monoclinic zirconia (P21/c, no. 14), nearest-neighbor Cl_O–Sr_Zr pair, charge -1, on the O site with 3 Zr at 2.05 to 2.16 Å, atom: Cl with 4 Zr at 2.45 to 3.27 Å, 9 O at 2.60 to 3.02 Å and 1 Sr at 2.75 Å, part of the defect
functional: PBEsol ΔSCF on r²SCAN geometries
remark: such values missed their lab check, which had only other elements
Cl 2p core-level binding energy shift relative to substitutional Cl on the O site in charge state +1: -0.55 eV